Simulation summary

At the r2SCAN meta-GGA level, SrCu2GeSe4 in Ama2, orthorhombic shows a volume per atom of 23.9 Å3/atom. According to r2SCAN meta-GGA, YSiO3F in P-62c has a volume per atom of 11.5 Å3/atom.